First-principles data

## ordered MoS₀.₅Se₁.₅ [Pmc2₁], atomically thin sheet, 2 monolayers
HSE06+D3 results
remark: doubtful
electron affinity: 4.24 eV

## ScInSe₂ [R3m], (11-20) facet, 3.8 Å slab
GGA-PBEsol results
electron affinity: 3.67 eV